## bare a-InGaZnO$_{4}$, surface Zn atom (bonded to 3 O; 1.4 Å below the adsorbate-free surface's top heavy atom) beside reacted H2O (split into OH (on Ga and In) and H (on O)), adsorbed at a surface density of 0.86 × 10¹⁴ per cm²
PBEsol ΔSCF on r2SCAN+rVV10 geometries results
remark: its lab check passed, but had no case like this; one small patch, and a learned potential made the glass; its calibration, in a metal, may not carry over; other products may be lower
Zn 2p3/2 BE (vs. E$_{vac}$ of the adsorbate-free surface, one-point calibration to experiment): 1028.05 eV